gaseous Sn(O)H, name: hydridooxotin
functional: binary-encounter-Bethe (BEB) theory on Hartree-Fock orbitals with an ωB97M-V threshold
remark: its ionization threshold is unsure
maximum total electron-impact ionization cross section: 5.61 Å²

F at the Σ5 (210)[001] symmetric tilt grain boundary in fcc Ir, substituting for Ir, 6.05 solute atoms per nm²
functional: LAK + Landauer transport
remark: the same calculation in r2SCAN missed its lab check on pure metals' clean boundaries; the solute changed the boundary's structure
segregation-induced change in GB specific resistance: 0.361 fΩ m²
resistance-area product: 0.849 fΩ m²
mean electron reflection probability: 63.2 %
conductance per area from the Landauer formula: 0.7444 ×10¹⁵ S/m²

isolated system of one neutral krypton atom and one neutral rhodium atom, lowest state found, E(AB) − E(A) − E(B)
functional: scalar-relativistic CCSD(T)
remark: not checked against measurements
pair interaction energy at an interatomic distance of 1.8 Å: 5.108 eV
pair interaction energy at an interatomic distance of 2 Å: 1.773 eV
pair interaction energy at an interatomic distance of 2.4 Å: 0.067 eV
pair interaction energy at an interatomic distance of 2.8 Å: 0.096 eV
pair interaction energy at an interatomic distance of 3 Å: 0.032 eV

gaseous tris(dimethylamido)antimony (Sb(NMe2)3), N atom (bonded to 2 C and Sb; one of 3 alike), isolated, in vacuum
functional: PBEsol ΔSCF on r²SCAN+rVV10 geometries
remark: its lab check passed, but lacked some of these elements
N 1s photoelectron peak position on a vacuum-referenced binding-energy scale calibrated with one experimental line: 403.49 eV
N 1s chemical shift referenced to the nitrogen atom bonded to 3 H in the free NH$_3$ molecule: -2.03 eV

hydroxylated m-ZrO$_2$($\bar{1}$11) slab with 4.5 bridge-bonded OH per nm² of surface, C atom (in C4H10O3P; bonded to 2 H, C and P) of reacted BuPO3H2 (split into C4H10O3P (on Zr) and H (on O)), adsorbed at a surface density of 0.75 × 10¹⁴ per cm²
functional: r²SCAN+rVV10
remark: other products may be lower
interatomic distance between bonded C and H atoms: 1.09 Å
C–C bond length: 1.53 Å
interatomic distance between bonded C and P atoms: 1.79 Å
vertical distance above the highest heavy atom of the adsorbate-free surface: 2.8 Å

Σ75 (7-51)[11-2] symmetric tilt grain boundary in diamond-cubic Ge
functional: DFT-HSE06
remark: not checked against measurements
separation work: 2.00 J/m^2

β-phase Si$_3$N$_4$ (0001) surface with areal densities of 6.0 NH$_2$/nm² and 6.0 NH/nm², band of the rock of CH3 bonded to C (mixed with the rock of CH3 bonded to N; C-C stretch of CH3 bonded to C; the highest in wavenumber of 3 such; 2 modes per cell) at the reacting site after the step N-H* + Hf(NEtMe)4 → N-Hf(NEtMe)3* + HNEtMe, supercell cross-section 1.5 nm²
functional: rev-vdW-DF2
remark: not checked against measurements; the product may have lower forms
IR intensity per cell with the field normal to the surface: 0.6 km/mol

amorphous oxide with a metal composition of In:Ga:Zn = 1:1:4, Zn atom (bonded to 5 O at 1.90 to 2.36 Å), quenched, defect-free, sample ID 2
functional: HSE06 on r²SCAN geometries
remark: such values missed their lab check; a learned potential made the glass
⁶⁷Zn NQCC (C_Q): -28.1 MHz

reaction Ru(CH3)Cp(CO)2* + O* → Ru(cyclo[CCHCHCHCH])(CH3)(CO)2* + OH* on Ru(0001)
functional: optB88-vdW//rev-vdW-DF2
remark: this method puts whole depositions too far uphill
reaction energy with each species adsorbed separately: -0.68 eV

oxygen atom at a regular site near the amorphous HfO$_2$/amorphous InGa$_3$Zn$_2$O$_8$ interface, 2.0 Å into the amorphous HfO2 from interface 1, total charge +1, reaction: O-H → H on another O, sought towards the channel's middle
functional: HISS + transition-state theory with a kT/h prefactor
remark: one path at one site in one model; the reactants have a lower arrangement; not checked against measurements
log10(k$_f$/s⁻¹) with zero-point energy correction at 125 °C: 9.6
log10(k$_f$/s⁻¹) with zero-point energy correction at 400 °C: 11.2

Si nitride Si-N scission by NH$_3$ (Si(OH)$_3$-N(SiH$_3$)$_2$ cluster, aqueous phase), with 3 extra explicit water molecules and 1 M etchant, via an associative route
functional: r²SCAN-D4/SMD//B3LYP-D4
remark: this method missed its lab check
ΔG of the reactant complex vs. separated reactants (25 °C): 9.1 kJ/mol
free energy of the Si–N bond-forming transition state TS1 relative to the isolated reactants at 25 °C: 107.4 kJ/mol
free energy of the adduct intermediate relative to the isolated reactants at 25 °C: 85.7 kJ/mol
relative free energy of the product complex (PC) at 25 °C, with the sum of the isolated reactants set to zero: 13.1 kJ/mol

(101) surface of α-cristobalite SiO$_2$ with a single-silanol density of 4.9 nm⁻², Ta atom (in C6H21HfN3O4Ta; bonded to 4 O, and to 2 O of the surface) of the adsorbed product of the step Ta-O-H* + Hf(NMe2)4 → Ta-O-Hf(NMe2)3* + HNMe2 (earlier: TaCl5 binds at O-H and loses Cl as HCl, then H2O replaces the grafted group's Cl with OH, releasing HCl (four times)), adsorbed at a surface density of 0.61 × 10¹⁴ per cm²
functional: r²SCAN ΔSCF on r²SCAN+rVV10 geometries
remark: its lab check passed, but had no case like this; its calibration, in a metal, may not carry over; the product may have lower forms; less sure, as electrons probably drifted into a level that the hole pulls down; less sure for a transition metal in a compound
Ta 4f7/2 BE (vs. E$_{vac}$ of the adsorbate-free surface, one-point calibration to experiment): 31.82 eV